HSE06+D3(BJ) predicts that CuC2N2O2 (P-1) (remark: not the ground state) has a formation energy per atom of -0.25 eV atom⁻¹.
hybrid DFT (HSE06) gives KAu (potassium auride) (Fm-3m) a density ρ of 4.880 g/cm^3, an average nearest-neighbor distance of 3.425 Å, a lattice parameter a of 6.849 Å and a mean distance between the potassium site and the 6 closest atoms of 3.425 Å.